| compound | system | functional | remark | core-level Hf 4f7/2 binding energy (from the vacuum level of the adsorbate-free surface, calibrated to one measured line) [eV] |
|---|---|---|---|---|
| aminated monoclinic HfO2(001), with 3.8 bridging NH2 and 3.8 bridging OH per nm² | surface Hf atom (bonded to 5 O and N, and to Cl of the adsorbate; 1.3 Å below the adsorbate-free surface's top heavy atom) beside intact adsorbed Cl2, coverage 0.95 per nm² | PBEsol ΔSCF on r2SCAN+rVV10 geometries | its lab check passed, but had no case like this; the surface is metastable, as it has a lower form; its calibration, in a metal, may not carry over; at best metastable, as a reacted form is lower; a bond of the surface opens; less sure for a transition metal in a compound | 20.29 |